Calculated properties

r²SCAN run on cubic zirconium nitride ZrN (Fm-3m, No. 225), strained along the (100) plane normal, no lateral cell relaxation finished: lowest phonon frequency (over a small supercell's wavevectors without the translations, negative if imaginary, at 6% tensile strain) = 2.58 THz, lowest phonon frequency (over a small supercell's wavevectors without the translations, negative if imaginary, at 9% tensile strain) = 1.50 THz
RPBE//rev-vdW-DF2 run on the reaction CH3CH2I* → CH2CH2I* + H* on Mo(110) precovered with 4.5 N(CH3)2 per nm², 1.12 nm² cell (remark: the layer rearranges into a higher form than its reference, and a lower one may exist; a lower path, on which other bonds change too, may exist; a reactant or product has no intact minimum) finished: energy of the transition state relative to the gas-phase reactant = 1.83 eV
ωB97M-V//r2SCAN+rVV10 run on amorphous ZrF4, reaction Zr* + 4 F* + 2 Ga(NMe2)3(g) → Zr vacancy + ZrF2(NMe2)2(g) + 2 GaF(NMe2)2(g) at a top Zr atom (originally bonded to 6 F), surface unit cell of 1.39 nm² (remark: r2SCAN+rVV10 missed its lab check on which materials etch; one site of one small amorphous model) finished: overall reaction energy per atom removed = 3.92 eV
rev-vdW-DF2//r2SCAN+rVV10 run on clean Pt(111), reaction O2 → O* + O* (dissociative adsorption), surface cell area 1.07 nm² (remark: not checked against measurements; its electronic state is in doubt) finished: adsorption energy before reaction (negative if bound) = -0.72 eV, reaction energy (from the separated reactants to the product) = -0.74 eV, reaction energy (from the separated reactants to the product, at the best site found) = -2.26 eV
r²SCAN run on amorphous In-Zn oxide (In:Zn = 2:1), Zn atom (bonded to 4 O; 3.72 Å from the defect) at interstitial H (charge -1; as H on metal; nearest metals Zn at 2.0 Å, In at 2.0 Å, Zn at 2.0 Å, Zn at 2.3 Å and Zn at 3.1 Å) (remark: not checked against measurements; a learned potential made the glass; it may ionize in a larger cell; usually not the lowest form at this charge; without the cell's charged background, about 0.2 eV higher per unit of positive charge; with the core hole its sign may differ) finished: initial-state Zn 1s binding-energy shift (relative to its element's mean in the defect-free film) = -0.49 eV, initial-state Zn 1s binding-energy shift (relative to the same atom without the defect) = 0.06 eV
LDA run on B4 Al0.67Sc0.33N with 8.33% As occupancy of the anion site, zero stress, one Al32Sc16N44As4 special quasirandom structure (SQS) (remark: the same calculation in HSE06 missed its lab check) finished: calculated band gap (counting any defect levels) = 1.65 eV
PBEsol ΔSCF on r2SCAN geometries run on W(001)/Hf0.5Zr0.5O2 (orthorhombic)/W(001) + 6.0 O/nm², Hf atom (bonded to 6 O at 2.01 to 2.23 Å; 2.1 Å from the defect's centre; 3.1 Å into the orthorhombic Hf0.5Zr0.5O2 from the electrode's outer plane that the polarization points away from) at an O vacancy (1.4 Å outside the electrode's outer plane that the polarization points away from) in a stack (remark: atoms' shifts narrowly missed their lab check; one small model of the interface; the stack has a lower, rebuilt form; atoms move off their sites; the defect has rebonded away from its first site; the frozen core made Hf's shifts 21% too large in test molecules) finished: core-level Hf 4f binding-energy shift (relative to the same atom without the defect) = -0.21 eV, initial-state part of the Hf 4f shift (relative to the same atom without the defect) = -0.06 eV, final-state (screening) part of the Hf 4f shift (relative to the same atom without the defect) = -0.15 eV
HSE run on c-BN, H_i-v_B pair, charge +1, spin 3/2, about C3v symmetry, nucleus: B with 4 N at 1.53 to 1.57 Å, 1.53 Å from the atom with the most spin, mean of 6 alike (remark: a state with opposed spins is lower; not HSE06's ground state; in a test radical the isotropic part was over 25% off the all-electron value) finished: principal ¹¹B hyperfine value (smallest in size) = -5.00 MHz, principal ¹¹B hyperfine value (middle in size) = -7.78 MHz, principal ¹¹B hyperfine value (largest in size) = -8.55 MHz, core-polarization part of the isotropic ¹¹B hyperfine coupling = 0.64 MHz
RPBE//r2SCAN+rVV10 run on otherwise H-covered Ge(001)-2×1, reaction Si2Cl6(g) → SiCl3* + SiCl3* (dissociative adsorption) at the two atoms of one dimer (bare Ge and bare Ge), 2.56 nm² cell (remark: r2SCAN+rVV10 missed its lab check on barriers; a higher saddle may lie on the way; a lower path may exist; other bonds change too) finished: activation barrier (from an intermediate) = 2.24 eV, transition-state energy (relative to the separated reactants) = 1.68 eV, reverse barrier (largest rise from a minimum to a saddle) = 2.30 eV
G0W0@ωB97X-D3(BJ)//ωB97X-D3(BJ) run on gaseous Mo(CO)4(py), name: tetracarbonyl(pyridine)molybdenum (remark: not checked against measurements) finished: binding energy of occupied level 13 (counted from the highest, with levels of like energy grouped) = 15.1 eV, binding energy of occupied level 14 (counted from the highest, with levels of like energy grouped) = 15.3 eV, binding energy of occupied level 15 (counted from the highest, with levels of like energy grouped) = 15.9 eV, binding energy of occupied level 16 (counted from the highest, with levels of like energy grouped) = 17.2 eV, binding energy of occupied level 17 (counted from the highest, with levels of like energy grouped) = 17.2 eV, binding energy of occupied level 18 (counted from the highest, with levels of like energy grouped) = 17.4 eV
HSE run on InGaZnO4 (P2/m), Li on Zn's site next to N on O's site, with its cations ordered, on the O site with 2 Ga + 2 Zn neighbours at a mean 2.03 Å, net spin 1 μB at charge +3 and 2 μB at charge +2, in a metastable form at charge +3 (remark: it has rearranged away from the named sites; one charge is never the lowest (negative U); one charge would lose its carrier to a band; such barriers missed their lab check, and real ones can be far lower) finished: classical capture barrier from the configuration-coordinate curves (hole capture at charge +2) = 0.39 eV
HSE run on wurtzite AlN (P63mc), Be on Al's site next to C on N's site, charge +1, spin 1/2, about Cs symmetry, nucleus: Be with 3 N at 1.68 to 1.71 Å and 1 C at 1.85 Å, part of the defect, 1.85 Å from the atom with the most spin (remark: this charge is never the stable one) finished: principal ⁹Be hyperfine value (smallest in size) = 0.26 MHz, principal ⁹Be hyperfine value (middle in size) = 2.13 MHz, principal ⁹Be hyperfine value (largest in size) = 2.27 MHz
r²SCAN run on amorphous gallium zinc oxide with an atomic Ga:Zn ratio of 1:1, O atom (bonded to 1 Ga and 2 Zn; 3.73 Å from the defect) at interstitial H (charge -1; as a hydroxyl; nearest metals Zn at 2.4 Å, Ga at 2.5 Å, Ga at 2.6 Å, Zn at 2.6 Å and Ga at 2.9 Å) (remark: such values missed their lab check; a learned potential made the glass; metals trap two of the electrons) finished: quadrupole coupling C_Q of ¹⁷O = 5.09 MHz, field-gradient asymmetry η = 0.58
RPBE//rev-vdW-DF2 run on reaction Cu(P(CH3)3)(acac)* + H* → Cu(P(CH3)3)* + Hacac* on Al/Cu-terminated θ-CuAl2(101), Hacac: acetylacetone (enol), acac: acetylacetonate (remark: only an estimate, as no saddle converged) finished: activation barrier from the separately adsorbed reactants = 0.99 eV
transition-state theory on PBEsol with r2SCAN+rVV10's prefactor run on single Ga adatom on monolayer WSe2 (remark: the same calculation in r2SCAN+rVV10 missed its lab check on barriers) finished: rate per path of hopping in the easiest direction (25 °C) = 1.7e+09 s⁻¹, rate per path of hopping in the easiest direction (100 °C) = 6.7e+09 s⁻¹, rate per path of hopping in the easiest direction (250 °C) = 3.2e+10 s⁻¹, rate per path of hopping in the easiest direction (400 °C) = 7.7e+10 s⁻¹
TASK run on O vacancy near the interface of Al2O3/SiO2 on the Si(001) substrate, 0.9 Å deep in a-SiO2 on the lower Si(001) face, interface 4, 2 Si neighbours (remark: one site in one model; one charge is only metastable; includes a wider rearrangement of the stack; not converged with the cell's size; the same calculation in HSE06 missed its lab check) finished: transition level above valence band of Si (+1/0) = -2.65 eV
HSE run on alpha-Al2O3, Ga_Al-Cl_O pair, charge 0, spin 1/2, about C1 symmetry, nucleus: O with 3 Al at 1.81 to 1.93 Å, 2.42 Å from the atom with the most spin (remark: this charge is never the stable one) finished: principal ¹⁷O hyperfine value (smallest in size) = -29.0 MHz, principal ¹⁷O hyperfine value (middle in size) = -29.0 MHz, principal ¹⁷O hyperfine value (largest in size) = -43.4 MHz, core-polarization part of the isotropic ¹⁷O hyperfine coupling = 3.28 MHz
binary-encounter-Bethe (BEB) theory on G0W0 levels//ωB97X-D3(BJ) run on gaseous MnCp(CO)2(NCMe), name: (acetonitrile)dicarbonyl(cyclopentadienyl)manganese (remark: not checked against measurements) finished: total electron-impact ionization cross section at 50 eV = 27.9 Å², total electron-impact ionization cross section at 70 eV = 30.0 Å², total electron-impact ionization cross section at 100 eV = 29.9 Å², total electron-impact ionization cross section at 200 eV = 24.7 Å², total electron-impact ionization cross section at 500 eV = 15.0 Å², total electron-impact ionization cross section at 1000 eV = 9.25 Å²
LAK on r2SCAN geometries run on amorphous oxide with a metal composition of In:Ga:Zn = 2:3:1, In atom (neighbours O at 2.09, 2.12, 2.12, 2.18 and 2.47 Å; nearest metal Ga at 3.00 Å; 5.31 Å from the defect) at an O vacancy holding one H (charge 0; as H on metal; the missing O was bonded to 1 In and 2 Ga; nearest metals Ga at 1.7 Å, In at 2.2 Å, Ga at 2.4 Å, Ga at 3.4 Å and Ga at 3.8 Å) (remark: a learned potential made the glass; this form is never the stable one in HSE06) finished: net s spin on the atom (in its PAW sphere) = 0.026 electrons, net p spin on the atom (in its PAW sphere) = 0.027 electrons, net d spin on the atom (in its PAW sphere) = 0.014 electrons
ωB97X-D3(BJ) run on ligand redistribution WH(O)2Cl(g) + AlH3(g) → WH2(O)2(g) + AlH2Cl(g) finished: reaction entropy at 298 K and 1 bar = 6.5 J/(mol K), zero-point contribution to the reaction enthalpy = 4.2 kJ/mol
LAK on r2SCAN geometries run on amorphous oxide with a metal composition of In:Ga:Zn = 2:1:2, O atom (bonded to 1 In and 2 Ga; 4.00 Å from the defect) at interstitial H (charge -1; as H on metal; nearest metals Zn at 1.6 Å, Ga at 2.9 Å, In at 3.0 Å, Zn at 3.0 Å and In at 3.5 Å) (remark: such values missed their lab check; a learned potential made the glass; usually not the lowest form at this charge) finished: quadrupole coupling C_Q of ¹⁷O = 4.59 MHz
r2SCAN ΔSCF run on amorphous oxide with a metal composition of In:Ga:Zn = 1:4:1, Ga atom (with a share of the trapped electrons; neighbours O at 1.87, 1.93 and 2.01 Å; nearest metal In at 2.56 Å; 3.28 Å from the defect) at interstitial H (charge -1; as a hydroxyl; nearest metals In at 2.4 Å, Ga at 2.5 Å, Ga at 2.7 Å, In at 2.8 Å and In at 2.8 Å) (remark: not checked against measurements; a learned potential made the glass; metals trap two of the electrons, and in HSE06 such forms are almost never as stable as charge +1; includes a lasting rearrangement of the glass; without the cell's charged background, about 0.2 eV higher per unit of positive charge) finished: core-level Ga 2p binding-energy shift (relative to its element's mean in the defect-free film) = -0.42 eV
r2SCAN+rVV10 run on GaN(10-10), with one OH on each top Ga and one H on each top N, after adsorbing 6.1 HF per nm², reaction HF(g) → HF(surface, split or whole), 0.99 nm² cell (remark: not checked against measurements; a rebuilt layer, which a real surface needn't reach) finished: mean reaction energy (from zero up to this coverage) = -1.18 eV, mean reaction energy (from 4.1 per nm² up to this coverage) = -1.01 eV
BEEF-vdW on rev-vdW-DF2 geometries run on bare monoclinic HfO2(001), ordered monolayer of the phosphonic acid C11H26NO3P (R-PO(OH)2 → RPO3H* + H*, R = 11-aminoundecyl, H* on a surface anion), 3.79 molecules per nm², 1 per cell (remark: not checked against measurements; the surface may rebuild to a lower form) finished: reaction energy per molecule (from the uncoated surface and the gas, negative if favourable) = -3.32 eV